Calculated properties

Compound; Symmetry; Functional; Elastic Debye temperature [K]
monoclinic Sr₂CaO₂I₂; C2/m, #12; DFT (r2SCAN); 202.0
orthorhombic MgHf₃Ir₂NiIn₂; Amm2, #38; DFT (PBEsol); 272.1